{"formula": "Cd₂SO", "sg": "P4̄m2", "xc": "r2SCAN+rVV10", "remark": "doubtful: it includes the strain energy of another functional's geometry", "mixing energy relative to CdS and CdO in the F4̄3m structure [meV per atom]": 53.60}
{"formula": "Bi2PS", "sg": "R-3m", "xc": "DFT-PBEsol", "V/N [A^3/atom]": 24.3}